First-principles data

YFe4Sn6, slab model of the (001) surface, about 9 Å thick (on the ordered crystal's own axes)
functional: HISS
remark: doubtful
work function: 4.63 eV

MoPt3Pd3 (P63/m), (0001) surface, 6.7 Å film
functional: HSE
work function: 5.21 eV

PdBiAs (001) (P2_13), 9.5 Å film
functional: SCAN+rVV10
work function: 4.64 eV

SrRhF6 (11-20) (R-3m), 7.2 Å film
functional: GGA-PBEsol
work function: 7.38 eV

μ-phase Ta7Ni6 (10-11), 8.3 Å film
functional: r²SCAN
work function: 4.36 eV

VSn2 (100) (I4/mcm), 10.0 Å film
functional: HSE12s
work function: 4.61 eV

CaZn3Ge2 (100) (C2/m), 14.4 Å film
functional: r2SCAN+rVV10
work function: 4.32 eV

Rh2Pt3 (I4/mmm), (110) surface, 3.9 Å film
functional: HSE
work function: 5.76 eV

BaRhCu2, (11-20) film, about 8 Å thick (on the ordered crystal's own axes), with Ag for the outermost Cu
functional: GGA-PBEsol
work function: 3.64 eV

HfTaS3Se (Pm), two-dimensional crystal, 3 layers
functional: optB88-vdW
remark: doubtful
work function: 5.38 eV

Sr8Ag (101) (I4/mmm), 8.4 Å film
functional: HSE
work function: 2.50 eV

beta-Cr2N (P-31m), (10-10) surface, 8.2 Å film
functional: HSE
work function: 4.34 eV
experimental value: Cr2N (P-31m): work function 3.45 eV (film, 298 K, ion-plasma coating on steel, glow-discharge cleaned, contact potential difference)

MoPt5Cu4 (101) (P4/mmm), 8.2 Å film
functional: AM05
work function: 4.84 eV

Mg2ScCu (100) (I4/mmm), 11.1 Å film
functional: HSE
work function: 3.46 eV

NiVO4 (001) (C2/m), 12.0 Å film
functional: r²SCAN
remark: doubtful
work function: 6.85 eV

PtGaGe (110) (F-43m), 10.5 Å film
functional: HSE12s+SOC
work function: 4.83 eV

HfTaAg (001) (P4/nmm), 9.6 Å film
functional: r2SCAN+D3(BJ)
work function: 4.21 eV

BaCu4As2 (R-3m), (10-10) surface, 3.6 Å film
functional: GGA-PBEsol
work function: 3.76 eV

La4Zn3Ga (R-3m), (11-20) surface, 5.2 Å film
functional: HSE
work function: 2.85 eV

Y2PdGe (100) (P2_1/m), 10.8 Å film
functional: GGA-PBEsol
work function: 3.08 eV

MoAl (001) (Fd-3m), 9.3 Å film
functional: GGA-PBEsol
work function: 4.04 eV

Ag3Sn (100) (I4/mmm), 8.4 Å film
functional: LDA
work function: 4.71 eV

Zr8NO2 (10-10) (P-3m1), 11.7 Å film
functional: r2SCAN+D3(BJ)
work function: 3.13 eV

Sc4RuAg3 (110) (P4/mmm), 4.6 Å film
functional: GGA-PBEsol
work function: 3.58 eV

Ni5Cu4 (001) (I4/mmm), 3.5 Å film
functional: r²SCAN
remark: doubtful
work function: 4.81 eV

TaRh2 (001) (I4_1/amd), 17.9 Å film
functional: HSE
work function: 4.76 eV

Ca6PdBi2, slab model of the (10-10) surface, about 7 Å thick (on the ordered crystal's own axes), with Sr for the outermost Ca
functional: GGA-PBEsol
work function: 2.68 eV

Zr4TiZn5 (110) (P4/mmm), 4.6 Å film
functional: r2SCAN+D3(BJ)-ATM
work function: 4.08 eV

V3Cr (010) (Immm), 4.1 Å film
functional: GGA-PBEsol
work function: 4.72 eV

ScRhCoIn (F-43m), (110) surface, 6.6 Å film
functional: MVS
work function: 4.12 eV

HfTi4C2N3 (110) (I4mm), 8.6 Å film
functional: GGA-PBEsol
work function: 3.19 eV

ZrNiAuAl (10-10) (P-3m1), 11.0 Å film
functional: r2SCAN+SOC
work function: 3.82 eV